Computed values

r2SCAN run on AuPtCa4 [P4/mmm] finished: lattice parameter a = 4.985 Å, lattice parameter c = 7.092 Å, calculated density = 5.206 g/cm³, average nearest-neighbor distance ⟨d_NN⟩ = 3.037 Å, shortest interatomic distance = 3.026 Å
r2SCAN run on Cs2SeTe2 [Cmc2_1] finished: electron band mass = 0.43 m_e
HSE06 run on ZrSc3 [C2/m], V_Zr^0, 32-atom cell, Sc-rich growth conditions (remark: doubtful: it includes the strain energy of another functional's geometry) finished: formation energy = 1.66 eV
vdW-DF-cx run on (10-10)-oriented GaAu2Mg surface [P6_3/mmc], film 7.6 angstroms in thickness (remark: doubtful) finished: average DOS within approximately ±0.2 eV of the Fermi level = 0.341 states/eV per atom
EV93 run on Zn2Cd3MgS6 [P31m] finished: hole conductivity effective mass (directional harmonic mean) = 0.605 m_e
HSE12s run on (001)-oriented monazite-type SrSeO4 surface, film 6.9 angstroms in thickness (remark: doubtful: it includes the strain energy of another functional's geometry) finished: E_surf = 0.36 J/m^2
r²SCAN+SOC run on (100)-oriented TiHf2C2 surface [C2/m], film 9.5 angstroms in thickness finished: workfunction = 3.00 eV
r2SCAN run on (11-20)-oriented VNb3N4 surface [P3m1], film 6.2 angstroms in thickness finished: EA = 3.90 eV
r2SCAN run on InRh8 [I4/mmm] finished: volume per atom = 14.4 Å^3/atom
r2SCAN run on (110)-oriented GaCu4Y5 surface [P4/mmm], film 7.3 angstroms in thickness finished: average nearest-neighbor distance ⟨d_NN⟩ = 2.913 Å, vertical distance between the film's topmost and bottommost nuclei = 5.060 Å, shortest interatomic distance = 2.778 Å
r2SCAN run on PbK2SSe [P-1], As_Se, substitution level 1/6 finished: net spin magnetisation per cell = 1 μB, highest spin magnetic moment among all atomic sites = 0.381 μB
PBEsol run on PdTaTiHf [P4mm] finished: bulk modulus = 162 GPa
BEEF-vdW run on gamma-Y2Si2O7 [P2_1/c], B_Si, substitution level 1/8 (remark: doubtful: it includes the strain energy of another functional's geometry) finished: substitution energy E_sub = 4.18 eV
MS0 run on Cu2BaSi [Pmmn] finished: average DOS within approximately ±0.4 eV of the Fermi level = 0.374 states/eV per atom
r2SCAN run on (100)-oriented SnPd2P surface [Pnma], film 13.8 angstroms in thickness finished: average DOS within approximately ±0.2 eV of the Fermi level = 0.389 states/eV per atom
r2SCAN run on In5CoEr [P4/mmm], Pd_Co, substitution level 1/4 (remark: doubtful: it includes the strain energy of another functional's geometry) finished: substitution energy E_sub = -1.43 eV
r²SCAN+rVV10 run on Mo3NbSe6Te2 [P3m1], Mo_Se^0 (site 4 of 6), 36-atom cell, chemical potentials of the pure elements (remark: doubtful: the cells may differ in a second way, such as a distortion that only some of them made, so their differences needn't come from the stated change) finished: formation energy = 3.77 eV
HSE06 run on VAu3 [P4/nmm], (101) surface, 9.1 Å film finished: workfunction = 4.68 eV
HSE06 run on (100)-oriented Nb4N5 surface [I4/m], film 13.7 angstroms in thickness finished: theoretical band gap = 0.00 eV
r²SCAN+rVV10 run on MnAgZn [P4/nmm], (110) surface, 5.9 Å film finished: E_surf = 1.87 J/m^2
SevenNet-0 (machine-learned potential) run on NiRh2Ti [P4/mmm], Cu_Ni, substitution level 1/8 finished: substitution energy E_sub = 0.04 eV
BEEF-vdW run on (10-10)-oriented Al3ZnCa3Ge2 surface [P-62m], film 18.1 angstroms in thickness (remark: doubtful: it includes the strain energy of another functional's geometry) finished: E_surf = 0.90 J/m^2
HSE06 run on IrFe4, thin film exposing the (110) face, roughly 9 Å in thickness, a {310} face of the cubic parent, outermost iron substituted with ruthenium finished: theoretical band gap = 0.00 eV
r²SCAN+rVV10 run on SrSe2 [C2/c], P substituting for Se, 1 in 16 finished: theoretical largest E_g near the Fermi energy = 0.637 eV, theoretical energy gap between occupied and unoccupied states = 0.637 eV